compound; symmetry; functional; RI (long-wavelength limit); ion-clamped dielectric constant; 589 nm refractive index; threshold energy for direct absorption of 1 per micrometer [eV]; computed energy difference ΔE (absorption onset minus band gap) [eV]; threshold energy for direct absorption of 10 per micrometer [eV]
PtSi64; P-43m; r2SCAN shifted to the HSE06 gap; 3.45; 11.9; 3.99; 1.67; 0.95; 2.73